First-principles data

HSE06 gives ScGa<sub>2</sub>AlN<sub>4</sub> (#38) (under uniaxial strain of +1.5% in the [100] direction, other dimensions fixed) a calculated smallest direct gap of 3.816 eV.
PBEsol gives ZnY2O4 (Fd-3m) an energy of formation of -2.84 eV/atom.